Within optB86b-vdW, Pt2Cu in P-3m1, No. 164 is found to have an enthalpy of formation of -0.10 eV/atom.

D03 FeCo3 was studied in DFT (r2SCAN), where its enthalpy of formation equals -0.08 eV/atom.

Within r²SCAN+rVV10, Cs2AgTaTe4 in P-1, No. 2 is found to have an enthalpy of formation of -0.77 eV/atom.

Within hybrid DFT (HSE06), gamma-MgH2 is found to have an enthalpy of formation of -0.22 eV/atom. Experiment gives MgH2 (P42/mnm) a formation enthalpy of -75.3 kJ/mol (298.15 K).